DFT results

* oxygen vacancy with 2 incorporated hydrogen atoms near the interface of amorphous HfO2 on amorphous InGa3Zn2O8, 0.7 Å into the amorphous InGa3Zn2O8 from interface 1: DFT-r2SCAN (remark: one site in one model; one charge is only metastable; the passivant doesn't stay bonded at the defect; the same calculation in HSE06 missed its lab check) +2/0 trap level above the valence band edge of amorphous InGa3Zn2O8 2.82 eV
* V_O + N near the interface of a-Al2O3 on a-InGa3Zn2O8, 1.2 Å into the amorphous Al2O3 from interface 1: TASK (remark: one site in one model; a metastable level in HSE06; the glass itself may hold the carrier; the same calculation in HSE06 missed its lab check) +2/+1 trap level above the valence band edge of amorphous InGa3Zn2O8 0.55 eV